{"compound": "CuNi2Ru2Fe", "space_group": "C2", "method": "DFT (r2SCAN)", "remark": "not the ground state; doubtful", "energy of mixing from Ru3Ni2Cu and Fe3Ni2Cu in the C2 structure [meV/atom]": 62.90}